DFT results

Sr3Au2P4 (C2/m, no. 12) / DFT (r2SCAN) / optical absorption per unit volume of a small spherical particle in water between 400 and 700 nm: 15 μm²/μm³ / optical absorption per unit volume of a small spherical particle in water between 700 and 1350 nm: 6.3 μm²/μm³
CaCuAg2Al2 (Cmmm, no. 65) / DFT (r2SCAN) / optical absorption per unit volume of a small spherical particle in water between 400 and 700 nm: 25 μm²/μm³ / optical absorption per unit volume of a small spherical particle in water between 700 and 1350 nm: 5.0 μm²/μm³
Hf2Pt3Zn (P4mm, no. 99) / DFT (r2SCAN) / optical absorption per unit volume of a small spherical particle in water between 400 and 700 nm: 9.2 μm²/μm³ / optical absorption per unit volume of a small spherical particle in water between 700 and 1350 nm: 6.3 μm²/μm³
YCuZnGe2 (I-4m2, no. 119) / DFT (r2SCAN) / optical absorption per unit volume of a small spherical particle in water between 400 and 700 nm: 14 μm²/μm³ / optical absorption per unit volume of a small spherical particle in water between 700 and 1350 nm: 6.5 μm²/μm³
Ca2Pt6GeP (Pmmn, no. 59) / DFT (r2SCAN) / optical absorption per unit volume of a small spherical particle in water between 400 and 700 nm: 19 μm²/μm³ / optical absorption per unit volume of a small spherical particle in water between 700 and 1350 nm: 6.7 μm²/μm³
Pd2Cu5Ag (I4/mmm, no. 139) / DFT (r2SCAN) / optical absorption per unit volume of a small spherical particle in water between 400 and 700 nm: 22 μm²/μm³ / optical absorption per unit volume of a small spherical particle in water between 700 and 1350 nm: 5.0 μm²/μm³
Sc3Ru3AlGe2 (P-62m, no. 189) / DFT (r2SCAN) / optical absorption per unit volume of a small spherical particle in water between 400 and 700 nm: 11 μm²/μm³ / optical absorption per unit volume of a small spherical particle in water between 700 and 1350 nm: 3.5 μm²/μm³
Y2Rh3IrGe4 (P-4m2, no. 115) / DFT (r2SCAN) / optical absorption per unit volume of a small spherical particle in water between 400 and 700 nm: 19 μm²/μm³ / optical absorption per unit volume of a small spherical particle in water between 700 and 1350 nm: 5.6 μm²/μm³
ZrTiNi (Pnma) / DFT (r2SCAN) / optical absorption per unit volume of a small spherical particle in water between 400 and 700 nm: 11 μm²/μm³ / optical absorption per unit volume of a small spherical particle in water between 700 and 1350 nm: 4.5 μm²/μm³
V4Cr3Ir (P4/mmm) / DFT (r2SCAN) / optical absorption per unit volume of a small spherical particle in water between 400 and 700 nm: 7.1 μm²/μm³ / optical absorption per unit volume of a small spherical particle in water between 700 and 1350 nm: 3.8 μm²/μm³
Cu3CoS4 (I-42m) / DFT (r2SCAN) / optical absorption per unit volume of a small spherical particle in water between 400 and 700 nm: 45 μm²/μm³ / optical absorption per unit volume of a small spherical particle in water between 700 and 1350 nm: 13 μm²/μm³
Mg7Al10 (R-3m) / DFT (r2SCAN) / optical absorption per unit volume of a small spherical particle in water between 400 and 700 nm: 6.1 μm²/μm³ / optical absorption per unit volume of a small spherical particle in water between 700 and 1350 nm: 1.8 μm²/μm³
SnAsN (P21/c, no. 14) / r2SCAN+rVV10 / optical absorption per unit volume of a small spherical particle in water between 400 and 700 nm: 12 μm²/μm³ / optical absorption per unit volume of a small spherical particle in water between 700 and 1350 nm: 5.8 μm²/μm³
K2Sc2Sb2O (I4/mmm, no. 139) / r2SCAN+rVV10 / optical absorption per unit volume of a small spherical particle in water between 400 and 700 nm: 9.5 μm²/μm³ / optical absorption per unit volume of a small spherical particle in water between 700 and 1350 nm: 3.6 μm²/μm³
Mn2FeB2 (P4/mbm, no. 127) / DFT (r2SCAN) / optical absorption per unit volume of a small spherical particle in water between 400 and 700 nm: 16 μm²/μm³ / optical absorption per unit volume of a small spherical particle in water between 700 and 1350 nm: 4.1 μm²/μm³
Sr2Ag3AuSb4 (P-4m2, no. 115) / r2SCAN+rVV10 / optical absorption per unit volume of a small spherical particle in water between 400 and 700 nm: 14 μm²/μm³ / optical absorption per unit volume of a small spherical particle in water between 700 and 1350 nm: 9.4 μm²/μm³
Sc3CoB7 (Cmcm, no. 63) / DFT (r2SCAN) / optical absorption per unit volume of a small spherical particle in water between 400 and 700 nm: 12 μm²/μm³ / optical absorption per unit volume of a small spherical particle in water between 700 and 1350 nm: 6.8 μm²/μm³
Ca2Ni4InSb3 (P-4m2) / DFT (r2SCAN) / optical absorption per unit volume of a small spherical particle in water between 400 and 700 nm: 25 μm²/μm³ / optical absorption per unit volume of a small spherical particle in water between 700 and 1350 nm: 8.1 μm²/μm³
Ba2Pd4Bi3As (P-4m2, no. 115) / r2SCAN+rVV10 / optical absorption per unit volume of a small spherical particle in water between 400 and 700 nm: 26 μm²/μm³ / optical absorption per unit volume of a small spherical particle in water between 700 and 1350 nm: 7.0 μm²/μm³
Au2PdSn (P4/mmm, no. 123) / DFT (r2SCAN) / optical absorption per unit volume of a small spherical particle in water between 400 and 700 nm: 19 μm²/μm³ / optical absorption per unit volume of a small spherical particle in water between 700 and 1350 nm: 5.4 μm²/μm³
YSn (Pnma, no. 62) / DFT (r2SCAN) / optical absorption per unit volume of a small spherical particle in water between 400 and 700 nm: 13 μm²/μm³ / optical absorption per unit volume of a small spherical particle in water between 700 and 1350 nm: 7.2 μm²/μm³
Ba3Nb4O12 (Im-3m, no. 229) / DFT (r2SCAN) / optical absorption per unit volume of a small spherical particle in water between 400 and 700 nm: 1.2 μm²/μm³ / optical absorption per unit volume of a small spherical particle in water between 700 and 1350 nm: 38 μm²/μm³
VFe4Pt (F-43m, no. 216) / DFT (r2SCAN) / optical absorption per unit volume of a small spherical particle in water between 400 and 700 nm: 12 μm²/μm³ / optical absorption per unit volume of a small spherical particle in water between 700 and 1350 nm: 3.7 μm²/μm³
BaSrRh2In4 (Amm2, no. 38) / DFT (r2SCAN) / optical absorption per unit volume of a small spherical particle in water between 400 and 700 nm: 21 μm²/μm³ / optical absorption per unit volume of a small spherical particle in water between 700 and 1350 nm: 6.3 μm²/μm³